Calculated properties

## Cu2GeO3 [Cc]
r2SCAN, for its lowest face results
surface energy: 0.12 J/m2
ionisation potential (IP) of the facet: 5.03 eV